Computed values

- W₃MoNb₂ in P3m1: SCAN (remark: doubtful: it includes the strain energy of another functional's geometry) energy of mixing from NbMo2 and NbW2 in the P-3m1 structure -1.133 meV/atom